Simulation summary

## Hf2CrMn3 (space group R-3m, #166), Fe_Mn center, 1/12 substitution
r²SCAN results
remark: doubtful
lattice constant a: 5.169 Å
lattice constant c: 12.01 Å
mean distance from the doped site to its 6 nearest neighbours: 2.534 Å
change in volume per atom: -0.787 %

## InPd2SnBi (space group C2/m, #12)
r²SCAN results
mean distance from Sn to its 9 nearest neighbours: 3.050 Å

## NaGeP (space group P3m1, #156), neutral Kr_i center, calculated in a cell of 72 atoms
r²SCAN results
largest shift of a host atom: 1.618 Å

## CrVO4-type indium phosphate, Ge_In center, 1/6 substitution
GGA-PBEsol results
net spin moment of the cell: 0.926 μB
largest spin moment on one atom: 0.244 μB

## scandium arsenate (space group Cmcm, #63)
GGA-PBEsol results
bulk modulus: 81 GPa

## SrPdIn (space group Pnma, #62), (001) surface plane, d_slab = 4.2 Å
r²SCAN results
surface energy: 0.77 J/m2

## CuHg2GaTe4 (space group I-4)
r²SCAN results
lattice constant a: 6.325 Å
lattice constant c: 12.44 Å

## PdCrO4 (space group I41md), (110) surface, 6.7 Å film
r²SCAN results
surface energy: 0.91 J/m2

## GaAl3P2As2 (space group P3m1, #156), (11-20) surface plane, d_slab = 7.9 Å
HISS results
calculated smallest direct gap: 2.668 eV

## NbWMo2 (space group F-43m, #216), (110) surface plane, d_slab = 4.5 Å
r2SCAN+SOC results
calculated band gap: 0.00 eV

## Ge7SiC4 (space group P3m1, #156), neutral Ge_C center (site 1 of 4), 36-atom cell, μi = μi(pure element)
PET-OMAD-S (machine-learned potential) results
defect formation energy: -0.52 eV

## TiTaC (space group R3m), Mo substituting for Ta (site 1 of 2), 1 in 8
r²SCAN results
lattice constant a: 6.095 Å
lattice constant c: 14.95 Å
mean distance from the doped site to its 3 nearest neighbours: 2.168 Å
change in volume per atom: -0.780 %